First-principles data

According to PET-MAD-S 1.6 (machine-learned potential), IrRhIn2 (Fm-3m) has a VRH shear modulus G of 44.39 GPa, a Young's modulus E in the Hill approximation of 121.6 GPa, a C11 of 179.4 GPa, a C12 of 144.4 GPa, a C44 of 81.26 GPa and a νH of 0.370.